Simulation summary

According to r²SCAN+rVV10, tetragonal CdSnF$_6$ (P4$_2$/n) has a bulk modulus of 23 GPa.

According to r²SCAN+rVV10, CsSiF5 (R3m) has a bulk modulus of 13 GPa.

At the r²SCAN+rVV10 level, monoclinic As$_2$Se$_3$ (P2$_1$/m) shows a bulk modulus of 29 GPa. In experiments on As2Se3 (amorphous), the bulk modulus is 14.038 GPa (298 K, isothermal, ultrasonic interferometry).

According to r²SCAN+rVV10, rhombohedral BiSb (R3m) has a bulk modulus of 38 GPa.

According to r²SCAN+rVV10, rhombohedral Ir$_4$Ge$_3$Sb$_6$Se$_3$ (R$\bar{3}$) has a bulk modulus of 104 GPa.

According to r²SCAN, orthorhombic Nb$_2$SnB$_2$ (Immm) has a bulk modulus of 156 GPa.

At the r²SCAN+rVV10 level, orthorhombic Be$_2$SnSiP$_4$ (Pmn2$_1$) shows a bulk modulus of 91 GPa.

At the r²SCAN level, tetragonal Cs$_2$Ba$_4$NiZn$_4$Si$_{29}$ (I$\bar{4}$) shows a bulk modulus of 73 GPa.

At the r²SCAN+rVV10 level, hexagonal Li$_2$H$_3$IO$_6$ (P6$_3$) shows a bulk modulus of 58 GPa.

At the r²SCAN+rVV10 level, tetragonal LiBe$_2$InTe$_4$ (I$\bar{4}$2m) shows a bulk modulus of 44 GPa.

At the r²SCAN+rVV10 level, hexagonal TlHf$_4$Te$_5$ (P$\bar{6}$m2) shows a bulk modulus of 73 GPa.

According to GGA-PBEsol, tetragonal CsSrRu$_4$As$_4$ (P4/mmm) has a bulk modulus of 61 GPa.